Calculated properties

An In atom (with a share of the trapped electrons; neighbours O at 2.06, 2.15 and 2.49 Å; nearest metal Zn at 2.56 Å; 1.89 Å from the defect) at an O vacancy holding one H (charge -1; as H on metal; the missing O was bonded to 1 In and 2 Zn; nearest metals Zn at 1.2 Å, In at 1.9 Å, Zn at 2.1 Å, Ga at 3.1 Å and Zn at 3.7 Å) in underdense amorphous InGaZnO4 of density 5.53 g/cm³ was studied in r2SCAN (remark: such values missed their lab check, which had only other elements; a learned potential made the glass; metals trap two of the electrons, and in HSE06 such forms are almost never as stable as charge +1; includes a lasting rearrangement of the glass; the sign means little, as η is near 1), where its ¹¹⁵In NQCC (C_Q) equals -503 MHz and its asymmetry ηQ of the quadrupole coupling tensor equals 0.99.

A C–C defect pair (C_Si–C_Si) in beta-Si3N4 (P63/m, #176) (charge -1, spin 1/2, about C1 symmetry, nucleus: Si with 4 N at 1.73 to 1.78 Å, 2.99 Å from the atom with the most spin) was studied in r2SCAN on HSE06 geometries (remark: this charge is never the stable one), where its spin-up minus spin-down electron count in the atom's Voronoi cell equals 0.015 electrons.

Sn(NMe2)4 adsorbed on hydroxylated monoclinic HfO2(-111), with 2.3 terminal OH and 2.3 bridging OH per nm² (coverage 0.76 per nm², intact) was studied in r2SCAN+rVV10 (remark: at best metastable, as a reacted form is lower in r2SCAN+rVV10), where its shortest bond from adsorbate N to surface Hf equals 2.38 Å, its shortest bond from adsorbate Sn to surface O equals 2.36 Å, its largest change in Sn-N bond length on adsorption equals 0.125 Å, its largest change in C-N bond length on adsorption equals 0.032 Å and its largest change in C-H bond length on adsorption equals -0.014 Å.

One CH4 molecule in densified SiO2 glass was studied in rev-vdW-DF2 on r2SCAN+rVV10 geometries (remark: not checked against measurements; the glass is a bond-switching model), where its median permeation barrier over 5 cells (highest point on the lowest-barrier path through the glass, relative to the free gas) equals 2.75 eV and its median diffusion barrier over 5 cells (highest point on the lowest-barrier path through the glass, relative to the lowest-energy site) equals 2.68 eV.

Within ωB97M-V without VV10//ωB97X-D3(BJ), gaseous SnH2(C2H4) (name: (ethylene)dihydridotin) is found to have a molecular dipole moment of 2.18 D.

the reaction RuO(CH2CHCH2)* → Ru(CH2CHCH2)* + O* on Ru(0001) was studied in RPBE//rev-vdW-DF2 (remark: this method puts whole depositions too far uphill), where its reaction energy with each species adsorbed separately equals -0.63 eV.

A Ga atom (neighbours O at 1.83, 1.83 and 1.87 Å; nearest metal Ga at 2.82 Å; 2.0 Å from the defect) with the most spin in its sphere at an O vacancy holding one H (charge 0; as H on metal; the missing O was bonded to 3 Ga; nearest metals Ga at 1.7 Å, Ga at 2.0 Å, Ga at 2.2 Å, Ga at 3.0 Å and Ga at 3.4 Å) in a-Ga2O3 was studied in HSE06 on r2SCAN geometries (remark: a learned potential made the glass; this form is never the stable one in HSE06), where its s contribution to the local spin moment in the PAW sphere equals 0.075 electrons, its spin-up minus spin-down p occupancy of the atom's PAW sphere equals 0.080 electrons and its on-site d spin population (PAW sphere) equals 0.017 electrons.

Within r2SCAN on HSE06 geometries, O-site As in m-ZrO2 (charge 0, spin 1/2, on the O site with 3 Zr at a mean 2.09 Å, about C1 symmetry, nucleus: Zr with 6 O at 2.07 to 2.29 Å and 1 As at 2.53 Å, 2.53 Å from the atom with the most spin) (remark: this charge is never the stable one; the isotropic part lacks core polarization; in a test radical the isotropic part was over 25% off the all-electron value) is found to have an axial hyperfine parameter b of ⁹¹Zr (defined by A∥ = a + 2b) of -8.55 MHz.

Within PBE0-D3(BJ), the gas-phase reaction SnI4 + NH3 → SnI3(NH2) + HI (remark: not checked against measurements) is found to have a heat of reaction at 298 K (ΔH, negative if exothermic) of 106.6 kJ/mol and a ΔrS(298 K, 1 bar) of 30 J/(mol K).

S substituting for Si at the (114)[1-10] symmetric tilt grain boundary in C11b MoSi2 (substituting for Si 1.6 Å from the boundary plane, one solute atom per 0.81 nm²) was studied in r2SCAN (remark: not checked against measurements), where its segregation energy E_seg (zero: solute substituting in bulk MoSi2, negative: bound) equals -0.89 eV.

Within harmonic transition-state theory on optB88-vdW//rev-vdW-DF2, CH3CH* + O* -> CH3C* + OH* on Mo (321) (remark: the same calculation in rev-vdW-DF2 missed its lab check on barriers) is found to have a lg(kf/s⁻¹) at 200 °C, site-normalised, unit coverages of 3.1, a lg(kf/s⁻¹) at 300 °C, site-normalised, unit coverages of 4.8, a lg(kf/s⁻¹) at 400 °C, site-normalised, unit coverages of 6.0 and a log10 of the reverse reaction rate per site in s⁻¹ at unit coverages and 300 °C of 4.7.

Within r2SCAN+rVV10, polar orthorhombic (Pca21) ZrO2 with Gd on 12.5% of the cation sites, Ge on 6.25% of the cation sites and compensating vacancies on 3.12% of the O sites (stress-free, one quasi-random Zr26Gd4Ge2O62 cell) (remark: the polar phase is strongly distorted) is found to have an ECN(O) of 3.1 and an average bond length lav of O of 2.111 Å.

Within HSE06, an O vacancy near the interface of amorphous Al2O3 on bixbyite In2O3(001) (2.4 Å into the bixbyite In2O3 from interface 1, at a site bonded to 4 In) (remark: one site in one model) is found to have a M_tot (spin) for charge state +1 of 1 Bohr magnetons, a minimum In–In distance across the vacancy (q = +1) of 3.54 Å and a Hirshfeld spin moment of the In atom carrying the most spin, charge state +1 of 0.16 Bohr magnetons.

the first intermediate formed when OH⁻ cleaves the Si-N bond of Si(OH)2F-NHSiH3 (a silicon nitride model cluster) in water (3 further explicit waters, etchant at 1 mol/L, associative path; at this point: adduct) was studied in ωB97M-V/SMD//B3LYP-D4, where its Si–N(leaving group) Wiberg bond index equals 0.70, its IAO partial charge of the central Si equals 1.86 e and its leaving-nitrogen IAO charge equals -1.18 e.

The reaction B-N + NH3 → B-NH2 + H-N of one molecule with one B-N bond in amorphous SiBCN with 8% H (modelled as Si28B24N54C8H10) (at one 1.44 Å bond picked as typical, with the attacked B bonded to 2 N and 1 C, and the leaving N to 2 B and 1 Si at angles of 98° and 129° to the bond) was studied in rev-vdW-DF2 on r2SCAN+rVV10 geometries (remark: not checked against measurements; the glass is a bond-switching model; this glass's gap and easiest reactions may be those of defects), where its ΔE(free molecule + empty glass → pre-reaction complex) equals -0.24 eV.

Within PBEsol on r2SCAN+rVV10 geometries, Sr-site-substituted SrTiO3 in the perovskite structure (4 Ba per 8 f.u.) (one quasi-random cell, (001) film at -2% biaxial strain, space group P42mc, pseudocubic axes a ≤ b) (remark: not checked against measurements; for one orientation of the dopants) is found to have an average a-axis dynamical effective charge of titanium of 7.07 e, an average Born effective charge of Ti along the b axis of 7.07 e, an average dynamical effective charge of titanium in the c direction of 5.42 e, an average a-axis dynamical effective charge of oxygen of -3.24 e, an average Born effective charge of O along the b axis of -3.24 e and an average dynamical effective charge of oxygen in the c direction of -2.73 e.

Within r2SCAN, H interstitial in amorphous In-Zn-O (In:Zn = 1:5) (charge -1, as a hydroxyl whose O is bonded to Zn at 1.99 Å, Zn at 2.03 Å, In at 2.57 Å, with the next O 1.66 Å from H) (remark: a learned potential made the glass; this method's wavenumbers just missed their lab check) is found to have a harmonic vibrational frequency of the O-H stretch of 3121 cm-1, a d_O-H of 0.994 Å and a q_Bader(H) of 0.60 e.

Within RPBE, a (121) twin in NiSi (MnP prototype) (remark: not checked against measurements) is found to have an EGB of 0.898 J m-2.

Within ωB97M-V/SMD//B3LYP-D4 with no outer waters, the complexation reaction [Ga(H2O)6]³⁺ + C6H4O2²⁻ = [Ga(C6H4O2)(H2O)4]⁺ + 2 H2O in water (ligand, in any protonation state: catecholate) (remark: this method missed its lab check; the method's mean absolute error on like measurements is 8.1 log units) is found to have a log10 K_assoc at T = 25 °C of 43.7 and a ΔG° of reaction at 25 °C of -249.5 kJ/mol.

Within PBEsol, TiO2 in the rutile structure ((101) film strained 25% of the way to the lattice of IrO2, space group P21/c, the ideal rutile cell's axes, single domain at 0 K and fixed strain) (remark: the same calculation in r2SCAN+rVV10 missed its lab check; its symmetry isn't settled; undoped rutile TiO2 comes out much too soft) is found to have a cross-plane relative permittivity εr from the D–E chord between ±1 MV/cm of 355, an out-of-plane ΔP at 1 MV/cm of 31.33 μC/cm² and an out-of-plane energy storage density at 1 MV/cm of 10.59 J/cm³.

Off-center N on Si's site in Mo5Si3 (I4/mcm) (the 8h Si site) was studied in RPBE + defect scattering theory (remark: not checked against measurements), where its isotropic average of the dilute-limit defect resistivity per at.% equals 42.2 μΩ cm per at.%.

SiHCl3 + Al(C2H5)3 → SiCl3CH2CH3 + AlH(C2H5)2 (gas-phase ligand exchange) was studied in ωB97X-D3(BJ), where its Si–H interatomic distance for the bond that reacts in the first reactant equals 1.47 Å, its BO_Mayer(Si–H) of the reacting bond in reactant 1 equals 0.94, its Hirshfeld stockholder charge of the first reactant's silicon atom equals 0.35 e, its r(Al-C) for the reacting bond of reactant 2 equals 1.96 Å, its Al-C Mayer BO (reacting bond, reactant 2) equals 1.03 and its Hirshfeld charge at the Al center of the second reactant equals 0.57 e.

TaCl5 on NH-terminated TiN(111), with 1 ML NH in the next-layer N sites (coverage 1.08 per nm², intact) was studied in r2SCAN+rVV10 (remark: an idealized termination), where its net charge of the adsorbed species by Bader partitioning equals -0.47 e and its adsorption-induced work function change equals 1.45 eV.

Within PBE0-D3(BJ)//ωB97X-D3(BJ) (ωB97X-V for some structures), the product complex of the vapor-phase ligand redistribution WOF4 + AlCl3 → WOClF3 + AlCl2F (singlet) (remark: not checked against measurements) is found to have an enthalpy at 298 K with respect to the infinitely separated reactants of -118.9 kJ/mol.